Calculated properties

Formula & Space group & Case & Functional & Remark & Formation energy relative to the most stable Ga site in the extreme Co-rich limit, where a native defect has zero formation energy [eV] & Formation energy relative to the most stable Ga site in the extreme Si-rich limit, where a native defect has zero formation energy [eV] & Formation energy above that of the most favorable Ga site, for chemical potentials at the middle of their allowed range [eV] \\
\hline
CoSi2 & Fm-3m & added Ga atom, having taken the site of one Co, which it pushed off & PBEsol & not checked against measurements; probably only metastable against splitting into two defects & 1.10 & 1.02 & 0.89 \\